Calculated properties

At the HSE06 level, Ag$_3$VO$_4$ (space group I$\bar{4}$2m) shows a net magnetization of 0.00 μ_B/atom. According to r²SCAN, Bi$_{16}$TiSn$_{15}$O$_{56}$ (space group P$\bar{1}$) has a net magnetization of 0.00 μ_B/atom. According to r²SCAN, Cs$_{12}$Ir$_3$VF$_{28}$ (space group Immm) (remark: the magnetic order is undecided) has a net magnetization of 0.09 μ_B/atom. At the r²SCAN level, Zr$_4$CuO$_2$ (space group Cmcm) shows a net magnetization of 0.00 μ_B/atom. According to r²SCAN+rVV10, Ag$_2$Ga$_2$Te$_3$Se (space group C2) has a net magnetization of 0.00 μ_B/atom. According to r²SCAN+U, CdNi$_8$Co$_3$(PO$_4$)$_8$ (space group P1) (remark: the magnetic order is undecided) has a net magnetization of 0.13 μ_B/atom. According to r²SCAN, GdSeF (space group P4/nmm) has a net magnetization of 0.00 μ_B/atom. According to r²SCAN, GdMg$_2$Sn (space group P4/mmm) has a net magnetization of 0.00 μ_B/atom. According to r²SCAN, OsAl$_{31}$ (space group Pm$\bar{3}$m) has a net magnetization of 0.00 μ_B/atom. At the r²SCAN level, KTbTe$_2$ (space group R$\bar{3}$m) (remark: 4f moments left out) shows a net magnetization of 0.00 μ_B/atom. At the vdW-DF-cx level, Bi2Ge2S5 (space group P-3m1) shows a net magnetization of 0.00 μ_B/atom. According to r²SCAN, alpha-GdB$_3$O$_6$ (remark: the magnetic order is undecided) has a net magnetization of 0.70 μ_B/atom. According to r²SCAN, Hf$_3$Os$_3$GeSb$_2$ (space group P$\bar{6}$2m) has a net magnetization of 0.00 μ_B/atom. According to r²SCAN, UMgPd$_6$ (space group P4/mmm) has a net magnetization of 0.00 μ_B/atom. At the r²SCAN level, LiTbS2 (space group R-3m) (remark: 4f moments left out) shows a net magnetization of 0.00 μ_B/atom. According to r²SCAN, BiIn$_3$Te$_2$ (space group I4/mmm) has a net magnetization of 0.00 μ_B/atom.